DFT results

FeNiP4 (space group P2/m) by DFT-LDA → average DOS within approximately ±0.2 eV of the Fermi level 0.197 states/eV per atom, spin polarization near E_F 19.16 %, largest single-site spin moment (m_max) 0.626 Bohr magnetons
Mg5S4Se (space group I-4m2), P substituting for S (site 2 of 2), 25% P by r²SCAN → calculated maximum gap around the Fermi energy 2.086 eV, calculated occupied-unoccupied gap 0.000 eV
BiSb5Se3Te6 (space group Cm) by PET-OMat-S+D3(BJ) (machine-learned potential) → K_0 27 GPa
rock-salt lead(II) telluride, (001) surface plane, 12.9 Å film by GGA-PBEsol → mean NN distance 3.049 angstrom, separation of the film's two opposite outermost atomic planes 9.747 angstrom, closest atom–atom distance 3.030 angstrom